Calculated properties

Formula, Space group, System, Method, Remark, Result
4H-carborundum, "P63mc, #186", "pair made of a substitutional phosphorus impurity at the carbon site and a substitutional magnesium impurity at the silicon site (P(C)–Mg(Si)), most stable configuration of each charge state", HSE06 hybrid DFT, not checked against measurements, "lowest principal elastic dipole moment at charge 0 (positive sign: defect expands the lattice) 18.2 eV; middle principal value of the elastic dipole tensor Pij at q = 0 (positive = expands the crystal) 27.1 eV; P1 in the 0 charge state (elastic dipole principal values ordered P1 ≥ P2 ≥ P3, positive for dilatation of the crystal) 31.1 eV"
α-Al2O3, R-3c, "Cl on O's site next to Zn on Al's site, in its lowest form at each charge", r2SCAN meta-GGA, the supercell may bias an open shell's anisotropy; not checked against measurements, "lowest eigenvalue of the elastic dipole tensor in charge state +1, with the Fermi level at the VBM (positive for lattice expansion) 21.7 eV; middle principal elastic dipole moment at charge +1, Fermi level at VBM (sign convention: positive expands the crystal) 24.6 eV; maximum eigenvalue of the elastic dipole tensor Pij for q = +1 and EF = E_VBM (positive = expansive) 34.6 eV"
wurtzite gallium mononitride, -, "pair made of a substitutional zinc impurity at the gallium site and a substitutional sulfur impurity at the nitrogen site (Zn(Ga)–S(N)), most stable configuration of each charge state", DD-r2SCAN, not checked against measurements, "lowest principal elastic dipole moment at charge 0 (positive sign: defect expands the lattice) 16.2 eV; middle principal value of the elastic dipole tensor Pij at q = 0 (positive = expands the crystal) 17.1 eV; P1 in the 0 charge state (elastic dipole principal values ordered P1 ≥ P2 ≥ P3, positive for dilatation of the crystal) 17.8 eV"
alpha-quartz silicon(IV) oxide, "P3221, #154", "pair made of a substitutional tin impurity at the silicon site and a substitutional sulfur impurity at the oxygen site (Sn(Si)–S(O)), most stable configuration of each charge state", r2SCAN meta-GGA, the supercell may bias an open shell's anisotropy; not checked against measurements, "lowest eigenvalue of the elastic dipole tensor in charge state -1, with the Fermi level at the VBM (positive for lattice expansion) 6.4 eV; middle principal elastic dipole moment at charge -1, Fermi level at VBM (sign convention: positive expands the crystal) 13.1 eV; maximum eigenvalue of the elastic dipole tensor Pij for q = -1 and EF = E_VBM (positive = expansive) 16.0 eV"